An As substitutional on O (As(O)) in bromellite (BeO) (charge-neutral, 1 unpaired spin) was studied in PBEsol (remark: its small supercell probably lowers the symmetry; from a small supercell, whose images affect the defect strongly; rough, as an atom is too loosely held to be harmonic), where its spring constant for stretching between arsenic and the closest beryllium atom equals 13.9 eV/Å², its k_stretch(As–Be) for the 2nd closest Be atom to As equals 12.5 eV/Å², its As–Be bond-stretching force constant k (3rd closest Be atom) equals 8.4 eV/Å² and its spring constant along the line from arsenic to the 4th closest beryllium atom equals 9.4 eV/Å².